Calculated properties

r²SCAN run on zinc blende boron arsenide, As–As complex (As_B–As_B), lowest-energy configuration for each charge state (remark: not checked against measurements) finished: relaxation volume of the defect with charge +1, electron chemical potential at the VBM = 34.6 Å^3, relaxation volume (charge state +1, electron reservoir at the CBM) = 33.5 Å^3, lower bound over defect orientations of the formation energy change per unit tensile biaxial strain in the (001) plane, charge +1, Fermi level at VBM = -523 meV/%, maximum dE_f/dε over defect orientations for biaxial tensile strain in the (001) plane, q = +1, EF at the VBM = -358 meV/%, minimum ∂E_form/∂ε over orientations, uniaxial tension along [110] with lateral relaxation, charge state +1, Fermi level at Ev = -257 meV/%, strain coefficient of the formation energy (tension positive) for uniaxial loading along [110] with free lateral relaxation, most positive over orientations, charge +1, Fermi level at EV = -118 meV/%
r²SCAN run on c-silicon, Au–Sb complex (Au_Si–Sb_Si), lowest-energy configuration for each charge state (remark: the spin is unsure) finished: relaxation volume ΔV_rel of the 0 charge state = 14.5 Å^3, minimum dE_f/dε over defect orientations for biaxial tensile strain in the (001) plane, charge state 0 = -231 meV/%, upper bound over defect orientations of the formation energy change per unit tensile biaxial strain in the (001) plane, defect charge 0 = -51 meV/%, lowest slope of formation energy vs. tensile strain among defect orientations, uniaxial stress along [110], charge 0 = -127 meV/%, strain derivative of the defect formation energy for uniaxial stress along [110] (tensile strain positive), charge state 0, maximum over defect orientations = 16 meV/%
r²SCAN run on hafnium silicate (space group I41/amd), Al–B complex (Al_Si–B_Si), lowest-energy configuration for each charge state (remark: not checked against measurements) finished: relaxation volume ΔV_rel of the 0 charge state = 3.1 Å^3, formation energy sensitivity to equibiaxial tensile strain in the (001) plane for the defect with charge 0, ∂E_form/∂ε = -1 meV/%, lowest slope of formation energy vs. tensile strain among defect orientations, uniaxial stress along [100], charge 0 = -56 meV/%, strain derivative of the defect formation energy for uniaxial stress along [100] (tensile strain positive), charge state 0, maximum over defect orientations = 56 meV/%
DD-r2SCAN run on alpha-alumina, Mg–Cu complex (Mg_Al–Cu_i), lowest-energy configuration for each charge state (remark: not checked against measurements) finished: relaxation volume of the defect with charge +1, electron chemical potential at the VBM = 13.1 Å^3, relaxation volume (charge state +1, electron reservoir at the CBM) = 21.2 Å^3